Simulation summary

| Formula | System | Method | Remark | Result |
|---|---|---|---|---|
| Ga in place of one Si atom 0.4 Å below the Si-terminated TaSi2(10-12) surface | - | rev-vdW-DF2 | - | signed vertical distance of Ga above the clean slab's top atoms -0.18 Å; deviation of the gallium atom from the regular lattice position 0.20 Å; d_min(Ga–Si) 2.61 Å; d_min(Ga–Ta) 2.80 Å; net Bader charge of Ga -0.11 e; maximum displacement of the host atoms 0.06 Å |
| Ga substituting for one Cu atom at a depth of 3.5 Å in Al-terminated θ-CuAl2(001) | - | rev-vdW-DF2 | - | signed vertical distance of Ga above the clean slab's top atoms -3.39 Å; deviation of the gallium atom from the regular lattice position 0.07 Å; d_min(Ga–Cu) 2.44 Å; d_min(Ga–Al) 2.66 Å; net Bader charge of Ga -1.38 e; maximum displacement of the host atoms 0.14 Å |
| Ga in place of one Co atom 2.1 Å below the Al/Co-terminated CoAl(110) surface | - | rev-vdW-DF2 | run without spin, though it may be magnetic; metastable, as a structure with a displaced host atom lies lower | signed vertical distance of Ga above the clean slab's top atoms -1.82 Å; deviation of the gallium atom from the regular lattice position 0.32 Å; d_min(Ga–Co) 2.52 Å; d_min(Ga–Al) 2.56 Å; net Bader charge of Ga -0.63 e; maximum displacement of the host atoms 0.39 Å |
| single Ga-for-Sc substitution 4.9 Å under the mixed Al–Sc termination of Al3Sc(111) | - | rev-vdW-DF2 | - | signed vertical distance of Ga above the clean slab's top atoms -4.82 Å; deviation of the gallium atom from the regular lattice position 0.10 Å; d_min(Ga–Al) 2.84 Å; net Bader charge of Ga -0.47 e; maximum displacement of the host atoms 0.05 Å |
| Ga_Rh in RhSi(011) (structure type MnP, Si termination, depth 3.3 Å) | b < a < c setting | rev-vdW-DF2 | a whole plane shifted sideways, so it may depend on the slab's size | signed vertical distance of Ga above the clean slab's top atoms -3.15 Å; deviation of the gallium atom from the regular lattice position 0.18 Å; d_min(Ga–Si) 2.54 Å; d_min(Ga–Rh) 2.68 Å; net Bader charge of Ga 0.38 e; maximum displacement of the host atoms 0.36 Å |
| single Ga-for-Si substitution 4.9 Å under the mixed Ni–Si termination of NiSi(111) | b < a < c setting | rev-vdW-DF2 | - | signed vertical distance of Ga above the clean slab's top atoms -4.89 Å; deviation of the gallium atom from the regular lattice position 0.06 Å; d_min(Ga–Ni) 2.37 Å; d_min(Ga–Si) 2.70 Å; net Bader charge of Ga 0.40 e; maximum displacement of the host atoms 0.13 Å |
| Si-terminated IrSi(011) with one Si atom in the surface plane replaced by Ga | b < a < c setting | rev-vdW-DF2 | - | signed vertical distance of Ga above the clean slab's top atoms 0.18 Å; deviation of the gallium atom from the regular lattice position 0.20 Å; d_min(Ga–Ir) 2.51 Å; d_min(Ga–Si) 2.66 Å; net Bader charge of Ga 0.53 e; maximum displacement of the host atoms 0.17 Å |
| Si-terminated Mo3Si(110) with one Si atom in the surface plane replaced by Ga | - | rev-vdW-DF2 | - | signed vertical distance of Ga above the clean slab's top atoms 0.16 Å; deviation of the gallium atom from the regular lattice position 0.17 Å; d_min(Ga–Mo) 2.67 Å; net Bader charge of Ga -0.22 e; maximum displacement of the host atoms 0.04 Å |